- Ti4TaN3 in Cmcm: r²SCAN bulk modulus 229 GPa
- Li₃Cr(PO₄)₂ in C2/m: r²SCAN+U bulk modulus 106 GPa
- CsCrVO₃F₃ in Pnma: r²SCAN+U bulk modulus 81 GPa
- LuMgCrO₄ in Imma: r²SCAN bulk modulus 153 GPa
- LiBaGa₃N₄ in P2/m: r²SCAN bulk modulus 118 GPa
- Mg3AlO2 in P63/mmc: r²SCAN bulk modulus 107 GPa
- SrSnF₄ in P4/nmm: r²SCAN bulk modulus 27 GPa
- In₃O₃N in R3̄m: r²SCAN bulk modulus 161 GPa
- YAgZnTe₃ in R3m: r²SCAN bulk modulus 47 GPa
- Tm₅S₇ in C2/m: r²SCAN bulk modulus 89 GPa
- Ca4YAsS4 in Immm: r²SCAN+rVV10 bulk modulus 66 GPa
- Ba₇Hg₂Zn₄Hf₄O₂₁ in I4̄m2: r²SCAN bulk modulus 86 GPa